[DFT (PBEsol)] AlB6N4P3 (R3m): near-Fermi-level density of states (DOS, window half-width ≈ 0.4 eV) = 0.051 states/eV per atom